Calculated properties

| Compound | Symmetry | Method | V/N [A^3/atom] |
|---|---|---|---|
| MgZrTe$_{2}$ | P6$_{3}$/mmc | r2SCAN+rVV10 | 24.8 |
| CdI | P63/mmc | HSE06+D3 | 35.6 |
| BaInTeI | R3m | r2SCAN+rVV10 | 43.3 |
| Li$_{3}$Au$_{2}$Sn$_{2}$ | P$\bar{4}$m2 | r2SCAN | 18.8 |
| Ti$_{5}$VC$_{4}$ | C2/m | r2SCAN | 11.7 |
| TiTa$_{8}$Sn | R3m | r2SCAN | 18.2 |
| Ga$_{2}$S | P$\bar{3}$m1 | HSE06+D3 | 17.7 |
| RaHfSe$_{3}$ | C2/m | r2SCAN+rVV10 | 29.0 |